Computed values

compound	case	theory	remark	shortest adsorbate-to-substrate Pt–Si bond distance [Å]	shortest bond between an Pt atom of the adsorbate and an Pt atom of the surface [Å]	r(Pt–C) within the adsorbate [Å]	r(C–O) within the adsorbate [Å]
Pt(CO) adsorbed on Si-terminated PtSi(011) (axes b < a < c) with 5.1 Cl per nm² adsorbed beforehand	cell cross-section 1.58 nm^2	rev-vdW-DF2	the surface itself rearranges	2.34	2.82	1.89	1.15